{"formula": "Cu₂RhAg", "sg": "P3m1, trigonal", "xc": "PET-OMat-S (machine-learned potential)", "elastic constant C44 [GPa]": 36.52, "Poisson's ratio (Hill average)": 0.347, "longitudinal speed of sound in a polycrystal [km/s]": 4.583, "transverse speed of sound in a polycrystal [km/s]": 2.219, "elastic Debye temperature [K]": 308.2}
{"formula": "KNa2CuO2", "sg": "I4mm", "xc": "GLLB-SC", "remark": "doubtful", "hole mass (harmonic mean over directions) [m_e]": 3.126}